Computed values

Crystal & Symmetry & Functional & Remark & Result \\
\hline
(130)-oriented orthorhombic CsMoTcO7 surface & Cmc21, no. 36 & r2SCAN+U+rVV10 & - & surface energy γ 0.38 J/m² \\
rhombohedral beryllium sulfide & R3m, no. 160 & HSE06+D3 & - & cell volume per atom 13.8 Å3/atom \\
TlZnScSe3 & P63mc & HSE06 & - & minimum anti-site pair energy 1.54 eV \\
trigonal KNaCaO2 & P-3m1, no. 164 & r2SCAN+rVV10 & - & calculated bandgap energy 0.00 eV \\
orthorhombic BaY3Pt4 & Pmn21, no. 31 & r²SCAN & - & magnetic moment 0.00 μB/atom \\
trigonal Ru2PtSn6 & P-3m1, no. 164 & r²SCAN & - & magnetic moment 0.00 μB/atom \\
monoclinic Cs3Sc8S12 & P2/m, no. 10 & r2SCAN+rVV10 & - & calculated bandgap energy 0.00 eV \\
orthorhombic Pm2SiO4Se & Pbcm, no. 57 & HSE06 & 4f levels left out & calculated minimum direct energy gap 3.70 eV; calculated E_gap with SO coupling 3.62 eV \\